cesium niobium nitride CsNbN2 (space group Fd-3m, #227), (111) surface | DFT (r2SCAN) | surface energy 1.2 J/m2
Bi17In6AsO36 (space group P1), (2-10) surface | DFT (r2SCAN) (remark: perhaps lowered by a distortion) | surface energy 0.4 J/m2
(111) As4S4 surface (space group C2/c, #15) | r²SCAN+rVV10 | surface energy 0.2 J/m2
Nb-Fe-Al compound NbFeAl (space group Amm2, #38), (110) surface | DFT (r2SCAN) | surface energy 2.3 J/m2
(001) Ag2Al2Se3S surface (space group C2, #5) | DFT (r2SCAN) | surface energy 0.4 J/m2
niobium nitride Nb3N (space group Pnma, #62), (120) surface | DFT (LDA) | surface energy 3.0 J/m2
hafnium gallium phosphide Hf4GaP (space group P4/mcc, #124), (102) surface | r²SCAN+rVV10 | surface energy 2.5 J/m2
(100) CuAu-ordered In0.5Al0.5As surface | r²SCAN+rVV10 | surface energy 0.8 J/m2
bismuth arsenide BiAs (space group R3m, #160), (11-20) surface | DFT (r2SCAN) | surface energy 0.6 J/m2
zirconium manganese germanide ZrMnGe (space group Pnma, #62), (013) surface | DFT (r2SCAN) | surface energy 1.9 J/m2
NbW4 (space group C2/m), (310) surface | DFT (r2SCAN) | surface energy 3.5 J/m2
Gd-Pt-Sn compound GdPtSn (space group P-62m, #189), (30-32) surface | DFT (r2SCAN) | surface energy 1.1 J/m2
(100) orthorhombic ZnSiN2 surface (space group Pna21, #33) | r²SCAN+rVV10 | surface energy 2.4 J/m2
barium bismuth oxide Ba8Bi4O17 (space group Cm, #8), (001) surface | r²SCAN+rVV10 | surface energy 0.8 J/m2
Pd-Sn compound PdSn (space group Pnma, #62), (011) surface | DFT (r2SCAN) | surface energy 1.0 J/m2
La-Au-In compound LaAu2In3 (space group C2/m, #12), (201) surface | DFT (r2SCAN) | surface energy 0.9 J/m2